Simulation summary

InAl₃P₂As₂ in Amm2, under uniaxial strain of +3.6% in the [100] direction | AK13 | computed smallest direct gap 2.416 eV